Calculated properties

- the aqueous cleavage of the Mo-O bond of MoO2(OH)-OMoO2OH (a cluster model of MoO3) by acid hydrolysis with H3O⁺, 1 further explicit water, etchant at 1 mol/L, hydrolysis: PBE0-D3(BJ)/SMD//B3LYP-D4 (remark: this method missed its lab check; includes the metal's uptake of water; the metal may hold too few waters; with so few waters the separated reactants lie too high, so the etchant seems too reactive; forms with a further bridge, which can be much lower, were left out) ΔG(separated reactants → reactant complex) at 25 °C 27.1 kJ mol⁻¹, ΔG(separated reactants → product complex) at 25 °C 47.3 kJ mol⁻¹
- wurtzite gallium nitride, $\mathrm{Ir_{i}}$ center, charge 0, spin 1/2, about Cs symmetry, nucleus: Ir with 3 N at 1.99 to 2.44 Å and 5 Ga at 2.21 to 2.58 Å, part of the defect and with the most spin: PBEsol on HSE06 geometries spin-up minus spin-down electron count in the atom's Voronoi cell 0.434 electrons
- an O vacancy near the interface of SiO2 on GaN(1-100), 1.5 Å into the amorphous SiO2 from interface 1, at a site bonded to 2 Si: r²SCAN (remark: one site in one model; one charge is only metastable; the defect moves or rebonds away from this site; a nearby site is lower; a lower state of another sort isn't counted; the same calculation in HSE06 missed its lab check) thermodynamic charge transition level ε(+2/+1) referenced to the GaN valence band maximum 3.56 eV
- BPSG oxide with atomic ratios B/Si = 3/14 and P/Si = 2/14 (simulation cell Si$_{28}$B$_6$P$_4$O$_{75}$), reaction P=O + HCl → P(Cl)-OH of one molecule with one P=O bond, mean over 2 typical bonds: r2SCAN+rVV10 (remark: barely checked against measurements; the glass is a bond-switching model; probably about 0.2 eV too low, to judge by coupled cluster on molecules; many such bonds gave no path; the molecule may have easier ways to react; at some sites it includes a lasting rearrangement of the glass) energy of the transition state with respect to the separated reactants (free molecule and glass) 0.85 eV
- ordered Hf$_{0.5}$Zr$_{0.5}$O$_2$ [Pc], $\mathrm{Al_{Hf}}$-$\mathrm{Al_{Zr}}$ complex, polar orthorhombic phase, Hf and Zr in alternate (001) planes, charge -1, spin 1/2, about C1 symmetry, nucleus: O with 2 Zr at 2.00 to 2.10 Å and 1 Hf at 2.03 Å, 2.83 Å from the atom with the most spin: r2SCAN on HSE06 geometries (remark: this charge is never the stable one; in a test radical the isotropic part was over 25% off the all-electron value) isotropic hyperfine interaction with the oxygen-17 nucleus -3.81 MHz, A$_{dip}$(¹⁷O) (A∥ = A$_{iso}$ + 2A_dip) -3.48 MHz
- gaseous Ta(vinyl)F4, name: tetrafluoro(vinyl)tantalum: CCSD(T)//ωB97X-D3(BJ) (remark: not checked against measurements) ionisation energy (vertical) 11.34 eV, adiabatic IP 9.88 eV, vertical electron affinity EA_v 0.61 eV, adiabatic electron affinity E$_{ea}$ 1.23 eV, vertical detachment energy of the anion 1.69 eV
- amorphous phase of In-Ga-Zn-O with 3:2:1 cation stoichiometry, nearest metal to an H on metal at an O vacancy holding two H (charge 0): LAK on r2SCAN geometries (remark: such values missed their lab check; a learned potential made the glass; some sites include a lasting rearrangement of the glass) ⁷¹Ga nuclear quadrupole coupling constant C_Q (mean absolute value, 9 sites with Ga in that position) 16.5 MHz, lowest absolute value of e²qQ/h (C_Q) for ⁷¹Ga among 9 such sites occupied by gallium 4.7 MHz, absolute ⁷¹Ga C_Q (highest of 9 sites where that metal is Ga) 38.0 MHz, 1σ dispersion of the absolute quadrupole coupling constant C_Q of gallium-71 over 9 sites occupied by gallium 10.7 MHz
- Pt(111) with adsorbed CH$_3$CH(CH$_3$)OH: rev-vdW-DF2 (remark: this method missed its lab check) adsorption energy (negative values indicate binding) -0.75 eV, energy of formation from CH$_4$(g), H$_2$O(g) and H$_2$(g) 1.38 eV
- β-Si$_3$N$_4$(0001) (NH$_2$: 6.0/nm², NH: 6.0/nm²), reaction N-H* + Zr(MeCp)2Me(OMe) → N-Zr(MeCp)2(OMe)* + CH4 (first ligand exchange), 1.50 nm² cell: r2SCAN+rVV10 TS bond length of the new H-C bond 1.45 angstrom, TS bond length of the new Zr-N bond 2.30 angstrom, saddle-point distance R(N···H) of the bond broken in the reaction 1.30 angstrom, saddle-point distance R(Zr···C) of the bond broken in the reaction 2.56 angstrom, lower limit on ν$_i$ of the TS imaginary mode 1255 cm^-1
- ZrSi2 [Cmcm], interstitial Rh: r²SCAN q$_{Bader}$(Rh) -2.10 e, local magnetic moment on Rh 0 μ_B, relaxation volume 16.3 Å³, minimum Rh-Si distance 2.30 angstrom, minimum Rh-Zr distance 2.96 angstrom
- α-cristobalite SiO2(101) with 4.9 single silanols per nm², O atom (in C4H13N2O3Si; bonded to 2 O) of the adsorbed product of the step O-SiH(NMe2)2* + O3 → O-SiH(NMe2)(NMeCH2-OOOH)* (earlier: SiH(NMe2)3 binds at O-H and loses NMe2 as HNMe2), coverage 0.61 per nm²: PBEsol ΔSCF on r2SCAN+rVV10 geometries (remark: its lab check passed, but had no case like this; the product may have lower forms; less sure, as electrons probably drifted into a level that the hole pulls down) E$_B$(O 1s) (adsorbate-free surface E$_{vac}$ = 0, calibrated to one experimental line) 540.49 eV, binding energy offset of the oxygen 1s photoemission peak from the substrate's own peak 2.55 eV
- hafnium oxide (HfO$_2$) [Pca2$_1$], $\mathrm{La_{Hf}}$-$\mathrm{H_{i}}$ complex, charge +1, spin 1/2, about C1 symmetry, nucleus: Hf with 7 O at 2.02 to 2.24 Å, 2.11 Å from the atom with the most spin: r2SCAN on HSE06 geometries (remark: a lower, rearranged state exists; the electron may be partly the host's own; the isotropic part lacks core polarization) isotropic hyperfine coupling constant of ¹⁷⁷Hf -21.6 MHz, dipolar ¹⁷⁷Hf hyperfine coupling constant T (A∥ = a$_{iso}$ + 2T) -0.87 MHz
- titanium nitride (TiN) [Fm$\bar{3}$m], triangular-microfaceted close-packed step (B step) between Ti-terminated (111) terraces, unreconstructed, one layer high, from the vicinal (331) surface with terraces 6.0 Å wide, lowest-energy edge termination in PBEsol at midway chemical potentials, whose least coordinated atom is Ti with 3 neighbours, with 0.67 more N atoms per period than the crystal and its terraces would have, for the Ti atom with 3 neighbours within 2.53 Å: GGA-PBEsol outward displacement from the bulk position normal to the vicinal surface -0.16 angstrom, mean bond-length relaxation (d − d$_{bulk}$)/d$_{bulk}$ -6.5 %, mean energy of the filled d states (E$_F$ set to zero) -2.84 eV
- amorphous In-Ga oxide (In:Ga = 1:1), O atom (bonded to 2 In and 2 Ga; 3.57 Å from the defect) at an O vacancy (charge +2; the missing O was bonded to 3 In and 1 Ga; nearest metals In at 2.4 Å, In at 2.5 Å, Ga at 2.7 Å, In at 2.7 Å and Ga at 3.2 Å): LAK on r2SCAN geometries (remark: such values missed their lab check; a learned potential made the glass; the structure isn't a minimum in HSE06) ¹⁷O quadrupolar coupling constant C_Q 2.32 MHz
- near-interface Si dangling bond with two O and one Si back-bonds at SiO$_2$ on Si(001) (model 2), 0.9 Å into the amorphous SiO2 from interface 1, total charge 0, reaction: Si-H + H2S → Si-SH + H2: RPBE + transition-state theory with a kT/h prefactor (remark: one path at one site in one model; not checked against measurements) log10 of the ZPE-corrected forward rate constant in s⁻¹ at 125 °C -5.4, log10 of the ZPE-corrected forward rate constant in s⁻¹ at 400 °C 2.3, log10 of the ZPE-corrected reverse rate constant in s⁻¹ at 125 °C -0.6, log10 of the ZPE-corrected reverse rate constant in s⁻¹ at 400 °C 5.2
- bare Ag(111) following oxygen adsorption, 10.4 × 10¹⁴ cm⁻² O added, reaction H2O(g) → O(surface) + H2(g), 0.86 nm² cell: RPBE//r2SCAN+rVV10 (remark: r2SCAN+rVV10 missed its lab check; a rebuilt layer, which a real surface needn't reach) mean energy of reaction for building up this coverage from zero 2.32 eV
- splitting of chemisorbed Al(C$_2$H$_5$) into a aluminum adatom and adsorbed C$_2$H$_5$ on RuAl(110) with a mixed aluminum/ruthenium termination: rev-vdW-DF2 d(Al–C) at the transition state for the bond being cleaved 2.47 angstrom, magnitude of the TS imaginary frequency with the slab atoms held fixed 174 cm^-1, q$_{Bader}$(ads) at the TS 0.70 e, zero-point energy correction to the forward activation energy -0.06 eV
- hydroxylated hexagonal La2O3(0001), with 10.0 OH per nm², C atom (bonded to H, O and 2 C) of intact adsorbed iPrOH, coverage 0.83 per nm²: r2SCAN on r2SCAN+rVV10 geometries (remark: one of several forms of this termination; the surface is metastable, as it has a lower form; a little less sure, as it converged slowly) Bader charge on core-ionised C, counting the hole's positive charge -0.55 e, Bader electrons gained by the adsorbate upon core-hole creation (overestimates the charge transfer) 0.12
- pre-addition complex of WO$_2$Cl$_2$ with HCOOH en route to WO(HCOO)(OH)Cl$_2$ in the gas phase, singlet: PBE0-D3(BJ)//ωB97X-D3(BJ) (remark: not checked against measurements) H − H(separated reactants) at 298 K -61.4 kJ mol⁻¹
- fivefold-coordinated site on GaF$_3$(01$\bar{1}$2), ligand transfer F* + SiCl4 → Cl* + SiFCl3, which hands Cl to a top Ga atom (originally bonded to 5 F; already with 1 Cl in place of as many F), 2.01 nm² cell: rev-vdW-DF2//r2SCAN+rVV10 (remark: r2SCAN+rVV10 missed its lab check on barriers; a higher saddle may lie on the way; other bonds change too; the saddle covers only a later part of the step; the saddle covers only part of the step) reverse activation barrier relative to the adsorbed products 0.46 eV
- initial complex formed between Sn(CH$_3$O)Cl and CH$_3$OH in the gas phase before protolytic cleavage to Sn(CH$_3$O)$_2$ and HCl, singlet: ωB97X-D3(BJ) entropy change from the isolated reactants at 298 K and 1 bar -151.8 J/(mol K), sum of Hirshfeld charges on the atoms of the first reactant -0.15 e
- a free-standing (111) film of 6 cation layers cut from monoclinic (P21/c) HfO2, bare, doped with 2 La for Hf and 1 O vacancy per 49 Å² cell, dopants in the outermost cation layer: r2SCAN+rVV10 (remark: not checked against measurements) average change in bond vectors upon doping, cation layer 1 counted from the surface near the dopants 0.54 angstrom, average change in bond vectors upon doping, cation layer 2 counted from the surface near the dopants 0.23 angstrom, average change in bond vectors upon doping, cation layer 3 counted from the surface near the dopants 0.05 angstrom, average change in bond vectors upon doping, cation layer 4 counted from the surface near the dopants 0.02 angstrom, average change in bond vectors upon doping, cation layer 5 counted from the surface near the dopants 0.01 angstrom, average change in bond vectors upon doping, cation layer 6 counted from the surface near the dopants 0.01 angstrom
- amorphous phase of In-Ga-Zn-O with 3:1:2 cation stoichiometry, metal with a share of the trapped electrons at interstitial H (charge -1; with two electrons trapped on metals): HSE06 ΔSCF on r2SCAN geometries (remark: not checked against measurements; a learned potential made the glass; without the cell's charged background, about 0.2 eV higher per unit of positive charge; most sites may ionize in a larger cell; some sites aren't minima in HSE06; most sites include a lasting rearrangement of the glass; most sites are probably less stable than at charge +1) avg. ΔBE(In 3d) (34 In sites, vs. mean In BE of the defect-free film) -0.51 eV, minimum In 3d core-level shift (CLS) across 34 In sites, referenced to the mean In binding energy in the defect-free film -1.31 eV, highest In 3d core-level shift among 34 In sites, relative to the mean In 3d binding energy of the defect-free film -0.03 eV, avg. ΔBE(In 3d) (16 sites bonded to 4 O, vs. mean In BE of the defect-free film) -0.44 eV, avg. ΔBE(In 3d) (8 sites bonded to 5 O, vs. mean In BE of the defect-free film) -0.59 eV
- monoclinic zirconia [P2$_1$/c], $\mathrm{Tc_{Zr}}$ center, net spin 2 μB at charge -3 and 1 μB at charge -4, in a metastable form at charge -3: r²SCAN (remark: one charge is never the lowest (negative U); one vibration describes it poorly; such values missed their lab check) S$_{HR}$ in charge state -3, from the geometry of charge state -4 47, effective phonon frequency ħΩ for charge state -3 in the -3/-4 configuration coordinate diagram 25 meV, effective phonon frequency ħΩ for charge state -4 in the -3/-4 configuration coordinate diagram 29 meV